First-principles data

| compound | space group | method | bulk resistivity times mean free path along the axis where the product is largest [×10⁻¹⁶ Ω m²] | spin polarization P of the electric current [%] |
|---|---|---|---|---|
| manganese iron tin nitride Mn₂FeSnN | P4/mmm, no. 123 | r²SCAN | 18.5 | 30 |